{"formula": "NiCl2 adsorbed on Al/Ni-terminated NiAl(110) precovered with 5.3 C2H5 per nm²", "case": "0.94 nm² cell", "xc": "rev-vdW-DF2", "remark": "the layer rearranges into a lower form than its reference", "shortest bond from adsorbate Ni to surface Al [Å]": 2.32, "shortest bond from adsorbate Ni to surface Ni [Å]": 2.58, "shortest bond from adsorbate Cl to surface Ni [Å]": 2.36, "Ni-Cl bond length within the adsorbate [Å]": 2.14}